Simulation summary

Formula  Case  Functional  Remark  Thermochemical reaction threshold ΔE(0 K) [eV]
gas-phase dissociative electron attachment e⁻ + Se(SiMe3)Cl → Se(SiMe3)⁻ + Cl  -  B2GP-PLYP-D3(BJ)//ωB97X-D3(BJ)  not checked against measurements  0.16
the gas-phase dissociative electron attachment e⁻ + RhOF → RhO + F⁻  -  B2GP-PLYP-D3(BJ)//ωB97X-D3(BJ)  not checked against measurements  0.62
gas-phase ion-pair formation e⁻ + nOctSH → CH3CH2CH2CH2CH2CH2CH2CHSH⁺ + H⁻ + e⁻  parent molecule: 1-octanethiol  CCSD(T)//ωB97X-D3(BJ)  not checked against measurements  9.91
gas-phase EI fragmentation HSO2 + e⁻ → [S(O)H]⁺ + O + 2e⁻  -  B2GP-PLYP-D3(BJ)//ωB97X-D3(BJ)  not checked against measurements  13.73
dissociative electron ionisation of isolated RuCl3(OH) (products: RuCl3, OH⁺, 2 e⁻)  -  r2SCAN-D4//ωB97X-D3(BJ)  not checked against measurements  15.64
the gas-phase ion-pair formation e⁻ + WHF5 → WHF4⁺ + F⁻ + e⁻  -  CCSD(T)//ωB97X-D3(BJ)  not checked against measurements  9.90
electron-induced dipolar dissociation of gaseous ZrF(NH2) into ZrF⁺ and NH2⁻  -  r2SCAN-D4//ωB97X-D3(BJ)  not checked against measurements; a ground state's spin is unsure  10.43
electron-induced heterolytic cleavage BH2(AsH3) → BH(AsH3)⁺ + H⁻ with isomerization of the cation in the gas phase  -  B2GP-PLYP-D3(BJ)//ωB97X-D3(BJ)  not checked against measurements; the neutral has a lower form  9.94
gas-phase EI fragmentation WOF2 + e⁻ → [WF2]⁺ + O + 2e⁻  -  CCSD(T)//ωB97X-D3(BJ)  not checked against measurements; a large triples correction  16.06
electron-impact dissociative attachment of YOBr gas forming YO and Br⁻  -  CCSD(T)//ωB97X-D3(BJ)  not checked against measurements  0.77
gas-phase EI fragmentation InCl2(NSi2H6) + e⁻ → [InCl(NSi2H6)]⁺ + Cl + 2e⁻  -  ωB97M-V//ωB97X-D3(BJ)  not checked against measurements  11.20
gas-phase dissociative ionization e⁻ + AlMe2(CH2SiMe3) → AlMe(CH2SiMe3)⁺ (rearranged) + CH3 + 2 e⁻  -  PBE0-D3(BJ)//ωB97X-D3(BJ)  not checked against measurements  9.05